{"formula": "diamond (C)", "case": "H-C pair (H_i–C_i), charge -1, Cs symmetry, local vibrational mode: the 7th highest of 7 found about its light atoms, mostly of atoms other than the defect's H and C", "xc": "r2SCAN", "share of the mode's kinetic energy (on a nearby C, the higher in share of 2 such)": 0.22, "share of the mode's kinetic energy (on a C 1.44 Å from the defect's C, the higher in share of 2 such)": 0.21, "share of the mode's kinetic energy (on a C 1.44 Å from the defect's C, the lower in share of 2 such)": 0.15, "share of the mode's kinetic energy (on a nearby C, the lower in share of 2 such)": 0.12}
{"formula": "monoclinic HfO2", "sg": "P2_1/c, monoclinic", "case": "Sn-Si pair (Sn_Hf–Si_Hf), charge -2, C1 symmetry, local vibrational mode: the 2nd highest of 3", "xc": "r2SCAN", "remark": "the structure may be metastable in r2SCAN", "share of the mode's kinetic energy (on an O 1.65 Å from the defect's Si)": 0.38, "share of the mode's kinetic energy (on the defect's Si)": 0.26, "share of the mode's kinetic energy (on an O 1.67 Å from the defect's Si)": 0.23}
{"formula": "ZrHfO4", "sg": "Pc, monoclinic", "case": "C-C pair (C_O–C_O), polar orthorhombic phase, Hf and Zr in alternate (001) planes, charge +2, at a 3-fold site of O, C1 symmetry, local vibrational mode: the only one, mainly a stretch of C-C", "xc": "r2SCAN", "share of the mode's kinetic energy (on one of the defect's two C)": 0.50, "share of the mode's kinetic energy (on the other of the defect's two C)": 0.50}
{"formula": "4H-SiC", "case": "N-P pair (N_i–P_C), 4H polytype, charge 0, C1 symmetry, local vibrational mode: the highest of 2 found about its light atoms, an asymmetric C-N-Si stretch", "xc": "r2SCAN", "share of the mode's kinetic energy (on the defect's N)": 0.65, "share of the mode's kinetic energy (on a C 1.43 Å from the defect's N)": 0.27, "share of the mode's kinetic energy (on a Si 1.64 Å from the defect's N)": 0.06, "angle of the motion from the c axis (for the defect's N) [degrees]": 70}
{"formula": "hexagonal La2O3", "sg": "P-3m1, trigonal", "case": "Al at the La position, charge 0, C3 but nearly C3v symmetry, local vibrational mode: the 2nd highest of 3, mostly of atoms other than the defect's Al", "xc": "r2SCAN", "share of the mode's kinetic energy (on an O 1.81 Å from the defect's Al)": 0.41, "share of the mode's kinetic energy (on an O 1.80 Å from the defect's Al, the higher in share of 2 such)": 0.19, "share of the mode's kinetic energy (on an O 1.79 Å from the defect's Al)": 0.18, "share of the mode's kinetic energy (on an O 1.80 Å from the defect's Al, the lower in share of 2 such)": 0.16, "share of the mode's kinetic energy (on the defect's Al)": 0.04}
{"formula": "beta-Si3N4", "case": "O-C pair (O_N–C_Si), charge +1, Cs symmetry, local vibrational mode: the 3rd highest of 3, in a phonon gap", "xc": "r2SCAN", "remark": "may lie within the host's longitudinal optical band", "share of the mode's kinetic energy (on an N 1.38 Å from the defect's C)": 0.04}
{"formula": "molybdenite (MoS2)", "sg": "P6_3/mmc, hexagonal", "case": "Ta-N pair (Ta_Mo–N_S), 2H polytype, at the measured lattice, charge 0, Cs symmetry, local vibrational mode: the 4th highest of 4, mostly of atoms other than the defect's N, in a phonon gap", "xc": "r2SCAN", "share of the mode's kinetic energy (on a Ta 2.01 Å from the defect's N)": 0.05}
{"formula": "alpha-Al2O3", "sg": "R-3c", "case": "interstitial C, charge 0, C1 symmetry, local vibrational mode: the 2nd highest of 2, an asymmetric Al-C-Al stretch", "xc": "r2SCAN", "share of the mode's kinetic energy (on the defect's C)": 0.71, "share of the mode's kinetic energy (on an Al 1.91 Å from the defect's C)": 0.18, "share of the mode's kinetic energy (on an Al 1.97 Å from the defect's C)": 0.06, "angle of the motion from the c axis (for the defect's C) [degrees]": 52}
{"formula": "periclase (MgO)", "case": "vacancy-B pair (Vac_O–B_Mg), charge +3, Cs symmetry, local vibrational mode: the 4th highest of 4", "xc": "r2SCAN", "share of the mode's kinetic energy (on the defect's B)": 0.59, "share of the mode's kinetic energy (on an O 1.40 Å from the defect's B)": 0.08, "share of the mode's kinetic energy (on an O 1.41 Å from the defect's B, the higher in share of 2 such)": 0.07, "share of the mode's kinetic energy (on an O 1.41 Å from the defect's B, the lower in share of 2 such)": 0.07, "angle of the motion from a ⟨111⟩ direction (for the defect's B) [degrees]": 3}
{"formula": "α-quartz SiO2", "sg": "P3221", "case": "C on O's site next to N on O's site, charge 0, C1 symmetry, local vibrational mode: the 2nd highest of 2, shared by the defect's C and N, in a phonon gap", "xc": "r2SCAN", "share of the mode's kinetic energy (on the defect's C)": 0.31, "share of the mode's kinetic energy (on the defect's N)": 0.21, "share of the mode's kinetic energy (on a nearby O, the higher in share of 2 such)": 0.14, "share of the mode's kinetic energy (on a nearby O, the lower in share of 2 such)": 0.08, "share of the mode's kinetic energy (on a Si 1.75 Å from the defect's N)": 0.07, "share of the mode's kinetic energy (on a Si 1.88 Å from the defect's C)": 0.05}
{"formula": "sinoite (Si2N2O)", "case": "H-B pair (H_i–B_Si), charge 0, C1 symmetry, local vibrational mode: the 2nd highest of 2, in a phonon gap", "xc": "r2SCAN", "share of the mode's kinetic energy (on an O 0.96 Å from the defect's H)": 0.37, "share of the mode's kinetic energy (on the defect's H)": 0.22, "share of the mode's kinetic energy (on a nearby Si)": 0.16, "share of the mode's kinetic energy (on an N 1.49 Å from the defect's B, the higher in share of 2 such)": 0.05, "share of the mode's kinetic energy (on an N 1.49 Å from the defect's B, the lower in share of 2 such)": 0.02, "share of the mode's kinetic energy (on an N 1.48 Å from the defect's B)": 0.02}
{"formula": "wurtzite GaN", "case": "N-Ge pair (N_i–Ge_Ga), charge 0, Cs symmetry, local vibrational mode: the 2nd highest of 5, mostly of atoms other than the defect's N", "xc": "r2SCAN", "share of the mode's kinetic energy (on an N 1.43 Å from the defect's N)": 0.86, "share of the mode's kinetic energy (on the defect's N)": 0.04, "share of the mode's kinetic energy (on a nearby Ge)": 0.04, "share of the mode's kinetic energy (on a nearby Ga)": 0.03}
{"formula": "B4 ZnO", "case": "H-Cu pair (H_i–Cu_Zn), charge 0, Cs symmetry, local vibrational mode: the 4th highest of 4, mostly of atoms other than the defect's H, in a phonon gap", "xc": "r2SCAN", "share of the mode's kinetic energy (on an O 0.99 Å from the defect's H)": 0.66, "share of the mode's kinetic energy (on a nearby Zn)": 0.11, "share of the mode's kinetic energy (on the defect's H)": 0.06, "share of the mode's kinetic energy (on a nearby O)": 0.03, "share of the mode's kinetic energy (on a Cu 1.94 Å from the defect's H)": 0.02}
{"formula": "Si-I", "case": "O-Au pair (O_i–Au_Si), charge -1, Cs symmetry, local vibrational mode: the highest of 2, an asymmetric Si-O-Si stretch", "xc": "r2SCAN", "share of the mode's kinetic energy (on the defect's O)": 0.80, "share of the mode's kinetic energy (on a Si 1.62 Å from the defect's O, the higher in share of 2 such)": 0.10, "share of the mode's kinetic energy (on a Si 1.62 Å from the defect's O, the lower in share of 2 such)": 0.10, "angle of the motion from a ⟨111⟩ direction (for the defect's O) [degrees]": 1}
{"formula": "rutile TiO2", "case": "interstitial H atom, charge +1, Cs symmetry, local vibrational mode: the 2nd highest of 2, a bend or wag of H across its bond to O", "xc": "r2SCAN", "remark": "the perfect host has unstable modes in r2SCAN", "share of the mode's kinetic energy (on the defect's H)": 0.94, "share of the mode's kinetic energy (on an O 0.98 Å from the defect's H)": 0.03, "angle of the motion from the c axis (for the defect's H) [degrees]": 90}
{"formula": "diamond-cubic Ge", "sg": "Fd-3m, cubic", "case": "O-O pair (O_i–O_i), at the measured lattice, charge 0, Cs symmetry, local vibrational mode: the 4th highest of 4, shared by the defect's O and O", "xc": "r2SCAN", "share of the mode's kinetic energy (on the other of the defect's two O)": 0.46, "share of the mode's kinetic energy (on one of the defect's two O)": 0.24, "share of the mode's kinetic energy (on a Ge 1.80 Å from the defect's O, the higher in share of 2 such)": 0.12, "share of the mode's kinetic energy (on a Ge 1.77 Å from the defect's O)": 0.12, "share of the mode's kinetic energy (on a Ge 1.80 Å from the defect's O, the lower in share of 2 such)": 0.07, "angle of the motion from a ⟨111⟩ direction (for the other of the defect's two O) [degrees]": 23}
{"formula": "monoclinic ZrO2", "sg": "P2_1/c, monoclinic", "case": "H-Cl pair (H_i–Cl_O), charge +2, at a 3-fold site of O, C1 symmetry, local vibrational mode: the highest of 2, mainly a stretch of O-H", "xc": "r2SCAN", "share of the mode's kinetic energy (on the defect's H)": 0.94, "share of the mode's kinetic energy (on an O 0.97 Å from the defect's H)": 0.06}
{"formula": "ZnGaInO4", "sg": "P2/m, monoclinic", "case": "N-F pair (N_O–F_O), Ga and Zn ordered in rows, charge 0, C1 symmetry, local vibrational mode: the only one", "xc": "r2SCAN", "share of the mode's kinetic energy (on the defect's N)": 0.79, "share of the mode's kinetic energy (on a Ga 1.86 Å from the defect's N)": 0.05}
{"formula": "bixbyite In2O3", "case": "H-Zn pair (H_i–Zn_In), charge 0, C1 symmetry, local vibrational mode: the 2nd highest of 3, a bend or wag of H across its bond to O", "xc": "r2SCAN", "share of the mode's kinetic energy (on the defect's H)": 0.98, "angle of the motion from a ⟨100⟩ direction (for the defect's H) [degrees]": 10}
{"formula": "zinc-blende InP", "case": "H-Be pair (H_i–Be_In), charge 0, C3v symmetry, local vibrational mode: the 5th highest of 7 found about its light atoms, in a phonon gap", "xc": "r2SCAN", "remark": "further local modes may be missing", "share of the mode's kinetic energy (on the defect's Be)": 0.35, "share of the mode's kinetic energy (on a P 2.17 Å from the defect's Be, the highest in share of 3 such)": 0.16, "share of the mode's kinetic energy (on a P 2.17 Å from the defect's Be, the 2nd highest in share of 3 such)": 0.15, "share of the mode's kinetic energy (on a P 2.17 Å from the defect's Be, the 3rd highest in share of 3 such)": 0.15, "angle of the motion from a ⟨111⟩ direction (for the defect's Be) [degrees]": 1}
{"formula": "cubic ZnSe", "case": "interstitial H atom, charge +1, C3v symmetry, local vibrational mode: the highest of 2, mainly a stretch of Se-H", "xc": "r2SCAN", "share of the mode's kinetic energy (on the defect's H)": 0.99, "angle of the motion from a ⟨111⟩ direction (for the defect's H) [degrees]": 0}
{"formula": "zinc-blende SiGe", "sg": "F-43m, cubic", "case": "interstitial H atom, an ordered alloy, charge -1, C3v symmetry, local vibrational mode: the highest of 3, mainly a stretch of Si-H", "xc": "r2SCAN", "share of the mode's kinetic energy (on the defect's H)": 0.98, "angle of the motion from a ⟨111⟩ direction (for the defect's H) [degrees]": 0}
{"formula": "2H-AlN", "case": "N-H pair (N_i–H_i), charge 0, C1 symmetry, local vibrational mode: the 4th highest of 4, a bend or wag of H across its bond to N", "xc": "r2SCAN", "share of the mode's kinetic energy (on the defect's H)": 0.84, "share of the mode's kinetic energy (on the defect's N)": 0.03, "share of the mode's kinetic energy (on an N 1.46 Å from the defect's N)": 0.02, "share of the mode's kinetic energy (on an Al 1.87 Å from the defect's N)": 0.02, "angle of the motion from the c axis (for the defect's H) [degrees]": 64}
{"formula": "2H-WS2", "case": "interstitial H atom, 2H polytype, at the measured lattice, charge 0, Cs symmetry, local vibrational mode: the 3rd highest of 4, a bend or wag of H across its bond to S", "xc": "r2SCAN", "share of the mode's kinetic energy (on the defect's H)": 0.97, "angle of the motion from the c axis (for the defect's H) [degrees]": 88}